| Crystal | Case | Functional | Remark | Result |
|---|---|---|---|---|
| F-adsorbed Si(111) (θ = 19.5 F/nm², clean starting surface: 2×2 with adatoms and rest atoms) | 1.53 nm² slab cell | r2SCAN+rVV10 | a rebuilt layer, which a real surface needn't reach | initial-state mean Bader charge of the surface silicon atoms that go on to bond 1 added F 0.05 e; mean atoms-in-molecules (AIM) Bader charge after the modification for surface Si having 1 added F in its coordination shell 0.74 e; pre-modification average Si–Si back-bond distance (bonds that remain unbroken) at surface Si sites that bind 1 added F 2.405 Å; mean bond distance from surface Si carrying 1 added F to its back-bonded Si neighbours, intact bonds, after modification 2.373 Å |
| initially bare amorphous InGaZnO4 surface at an adsorbed HBr coverage of 12.0 nm⁻² | 1.16 nm² slab cell | r2SCAN+rVV10 | a rebuilt layer, which a real surface needn't reach; one patch of a glass that a learned potential made | mean Bader charge before the modification, lifted surface Ga bonded to 1 Br of the added atoms 1.89 e; Bader charge after modification (mean), lifted surface Ga bonded to 1 added Br 1.81 e; average length on the unmodified surface of the back bonds to O that stay intact, for surface Ga later lifted and bonded to 1 added Br 1.867 Å; average length of the intact Ga–O back bonds after surface modification (lifted surface Ga bonded to 1 added Br) 1.876 Å |
| Cu(100) + 1.0 F/nm² (adsorbed on the bare surface) | 1.01 nm² slab cell | r2SCAN+rVV10 | - | initial-state mean Bader charge of the surface copper atoms that go on to bond 1 added F -0.02 e; mean atoms-in-molecules (AIM) Bader charge after the modification for surface Cu having 1 added F in its coordination shell 0.25 e; pre-modification average Cu–Cu back-bond distance (bonds that remain unbroken) at surface Cu sites that bind 1 added F 2.499 Å; mean bond distance from surface Cu carrying 1 added F to its back-bonded Cu neighbours, intact bonds, after modification 2.546 Å |
| initially bare ZrN(100) after substitution of 4.8 N per nm², each by 3 F | 0.84 nm² slab cell | r2SCAN+rVV10 | a rebuilt layer, which a real surface needn't reach; its electronic state is in doubt | initial-state mean Bader charge of the surface zirconium atoms that go on to bond 1 added F 1.93 e; mean atoms-in-molecules (AIM) Bader charge after the modification for surface Zr having 1 added F in its coordination shell 1.91 e; initial mean bond distance to back-bonded N neighbors, intact bonds, for surface Zr that takes up 1 added F 2.282 Å; mean Zr–N back-bond length after modification, intact back bonds of surface Zr bonded to 1 added F 2.269 Å |
| Al(100) + 0.8 I/nm² (adsorbed on the bare surface) | 1.27 nm² slab cell | r2SCAN+rVV10 | - | initial-state mean Bader charge of the surface aluminum atoms that go on to bond 1 added I 0.00 e; mean atoms-in-molecules (AIM) Bader charge after the modification for surface Al having 1 added I in its coordination shell 0.29 e; pre-modification average Al–Al back-bond distance (bonds that remain unbroken) at surface Al sites that bind 1 added I 2.839 Å; mean bond distance from surface Al carrying 1 added I to its back-bonded Al neighbours, intact bonds, after modification 2.869 Å |
| Si0.5Ge0.5(100) p(2×2) buckled-dimer surface with 4.9 H atoms nm⁻² adsorbed on the initially clean surface | 1.23 nm² slab cell | r2SCAN+rVV10 | one random arrangement of the alloy | initial-state mean Bader charge of the surface germanium atoms that go on to bond 1 added H 0.01 e; mean atoms-in-molecules (AIM) Bader charge after the modification for surface Ge having 1 added H in its coordination shell 0.12 e; mean length of the intact back bonds to Ge, Si before the modification (surface Ge bonded to 1 H of the added atoms) 2.481 Å; mean length of the intact back bonds to Ge, Si after the modification (surface Ge bonded to 1 H of the added atoms) 2.427 Å |
| HF-adsorbed anatase TiO2(001) (1.6 HF/nm², initially bare) | 1.28 nm² slab cell | r2SCAN+rVV10 | a rebuilt layer, which a real surface needn't reach; the starting surface has a lower form | initial-state mean Bader charge of the surface oxygen atoms that go on to bond 1 added H -1.10 e; mean atoms-in-molecules (AIM) Bader charge after the modification for surface O having 1 added H in its coordination shell -1.13 e; initial mean bond distance to back-bonded Ti neighbors, intact bonds, for surface O that takes up 1 added H 1.742 Å; mean O–Ti back-bond length after modification, intact back bonds of surface O bonded to 1 added H 1.759 Å |
| 4H-SiC(11-20) with 0.9 HF nm⁻² adsorbed on the initially clean surface | 1.07 nm² slab cell | r2SCAN+rVV10 | - | initial-state mean Bader charge of the surface carbon atoms that go on to bond 1 added H -2.78 e; mean atoms-in-molecules (AIM) Bader charge after the modification for surface C having 1 added H in its coordination shell -2.20 e; initial mean bond distance to back-bonded Si neighbors, intact bonds, for surface C that takes up 1 added H 1.799 Å; mean C–Si back-bond length after modification, intact back bonds of surface C bonded to 1 added H 1.870 Å |